DFT results

When Ti2Cu3Ga (space group P4/mmm) is calculated with rVV10, the net spin moment is 0.2 μ_B/atom.
We ran LDA (VWN) on Ni7Au (space group Fm-3m, No. 225) and found that its net spin moment is 0.5 μ_B/atom.
We ran DFT (PBEsol) on Fe2NiPd (space group Cmmm) (on the lattice of Fe2PtPd) and found that its net spin moment is 1.7 μ_B/atom.
We ran HISS on AgEu4As (space group Cmmm, No. 65) and found that its net spin moment is 5.0 μ_B/atom.
When MnPbCs2Br6 (space group P-3m1, No. 164) is calculated with r²SCAN+rVV10, the net spin moment is 0.5 μ_B/atom.
When IrRuMnNb (space group F-43m, No. 216) is calculated with LAK, the net spin moment is 1.2 μ_B/atom.
When NiPt2Co (space group C2/m, No. 12) is calculated with DFT (PBEsol), the net spin moment is 0.8 μ_B/atom.
When Pt3Mn6W2Mo (space group C2/m, No. 12) is calculated with DFT (PBEsol), the net spin moment is 0.5 μ_B/atom.
When GaFeRhCo (space group Pmmm, No. 47) is calculated with HISS, the net spin moment is 1.3 μ_B/atom.
When Ga2Zn2GdSr (space group P-3m1, No. 164) is calculated with DFT (r2SCAN), the net spin moment is 1.2 μ_B/atom.
We ran DFT (PBEsol) on GdCo2Ge2 (space group I4/mmm) (remark: not the ground state) and found that its net spin moment is 1.4 μ_B/atom.
When TaCuNi (space group P63/mmc) (on the lattice of TaIrNi) is calculated with DFT-LDA, the net spin moment is 0.0 μ_B/atom.
When Ni5Ag2 (space group I4/mmm, No. 139) is calculated with hybrid DFT (HSE06) (remark: doubtful: the cell isn't fully relaxed), the net spin moment is 0.6 μ_B/atom.
When Sr2RuAlO6 (space group Fm-3m) (+1.5% biaxial strain in the (001) plane, other dimensions held) is calculated with hybrid DFT (HSE06) (remark: not the ground state), the net spin moment is 0.3 μ_B/atom.
We ran DFT (PBEsol) on Cu2PdFe (space group P4mm, No. 99) (+1% uniaxial deformation along [100]) and found that its net spin moment is 0.7 μ_B/atom.
When GaCo2Ge (space group Fm-3m, No. 225) (+4.5% biaxial strain parallel to (001)) is calculated with DFT (r2SCAN), the net spin moment is 0.4 μ_B/atom.